Mn2FeGa (space group Fm-3m) by rVV10 (remark: doubtful: it includes the strain energy of another functional's geometry) => formation enthalpy 0.01 eV atom⁻¹
ordered Hf₀.₂₅Zr₀.₅Ti₁.₂₅N (space group Pmm2, orthorhombic) by OFR2 => DOS near EF (about ±0.4 eV) 0.516 states/eV per atom
InAl₂N₃(100) surface (space group Imm2, orthorhombic), 9.6 Å thick layer by DFT-HSE06 => average nearest-neighbor distance 1.887 Å, vertical distance between the film's topmost and bottommost nuclei 8.197 Å, separation of the closest pair of atoms 1.777 Å
TiTaNb₂N₄(110) surface (space group P4mm, tetragonal), 4.3 Å thick layer by DFT-HSE06 => theoretical band gap 0.00 eV
BaAg₂SnSe₃Te (space group P1, triclinic) by DFT-r2SCAN => a 6.737 Å, b-axis lattice constant 6.769 Å, lattice constant c 6.892 Å
Nb₂RhAl₃(10-10) surface (space group P6₃/mmc, hexagonal), 4.5 Å thick layer by DFT-r2SCAN => specific surface energy 2.13 J m-2
Pt8CuAg3 (space group P-4m2) by DFT-r2SCAN (remark: doubtful) => DOS near EF (about ±0.4 eV) 0.349 states/eV per atom
2H-AlN, Bi substituting for Al, 1 in 36 by DFT-HSE06 (remark: doubtful: it includes the strain energy of another functional's geometry) => substitutional energy 7.85 eV
In₂Ga₂Al₃Sb₇ (space group P1, triclinic), neutral Sb antisite on the Al site (SbAl) (site 2 of 3), 28-atom simulation cell, with respect to the elemental phases by DFT-r2SCAN => formation energy 1.98 eV
Hf₂Zr₂Al₂C₅ (space group Cm, monoclinic), Fe incorporated on the Al sublattice (FeAl) (4-fold site), 1 out of 6 by SevenNet-l3i5 (machine-learned potential) => substitutional energy 1.43 eV
Ba₂PI(11-20) surface (space group R-3m, rhombohedral), 9.4 Å thick layer by r²SCAN+SOC (remark: doubtful: it includes the strain energy of another functional's geometry) => specific surface energy 0.55 J m-2
CaPt₃PdB (space group P6/mmm, hexagonal), neutral Pt antisite on the Pd site (PtPd), supercell of 36 atoms by optB88-vdW => DOS near EF (about ±0.4 eV) 0.452 states/eV per atom
YCo₂Ge₂ (space group Cmme, orthorhombic) by r²SCAN+rVV10 => DOS near EF (about ±0.4 eV) 0.686 states/eV per atom
Hf₃PtS₈, freestanding sheet by HLE16 => IP 7.95 eV
Ni₃AuSn₂Bi (space group P1, triclinic) by DFT-r2SCAN => a 4.115 Å, b-axis lattice constant 5.288 Å, lattice constant c 6.393 Å, theoretical density 10.83 g/cm3, average nearest-neighbor distance 2.600 Å, mean interatomic distance between bismuth and its 5 nearest neighbouring atoms 2.703 Å
Ta₅Nb₄ (space group Fmmm, orthorhombic) by DFT-HSE06 => theoretical band gap 0.00 eV
beta-HCoO₂(10-10) surface, 4.9 Å thick layer by DFT-PBEsol => specific surface energy 2.40 J m-2
Cs₂LiSb(010) surface (space group Cmcm, orthorhombic), 17.5 Å thick layer by PET-OMat-S (machine-learned potential) => specific surface energy 0.28 J m-2
Sb₄Te₃ (space group R-3m, rhombohedral), P incorporated on the Te sublattice (PTe) (3-fold site), 1 out of 12 by DFT-HSE06 => theoretical E_gap (HOMO-LUMO) 0.000 eV
Zr₃S₂TeSe₃ (space group P1, triclinic) by r²SCAN+D3(BJ) => formation enthalpy -1.58 eV atom⁻¹
Er2RuAu3Sn2 (space group P-4m2) by DFT-PBEsol => DOS near EF (about ±0.4 eV) 1.701 states/eV per atom, spin polarization ratio near the Fermi energy -66.86 %, largest local spin magnetic moment μ_spin 2.561 μ_B
ordered Ti₃Te₀.₅Se₀.₅ (space group Pm-3, cubic) by DFT-HSE06 => atomic volume 16.4 Å³ per atom
Zr₂Pt₂Ga(100) surface (space group C2/c, monoclinic), 13.3 Å thick layer by DFT (LDA) => DOS near EF (about ±0.2 eV) 0.781 states/eV per atom
TiV3Rh4 (space group I4/mmm) by DFT-PBEsol => theoretical band gap 0.00 eV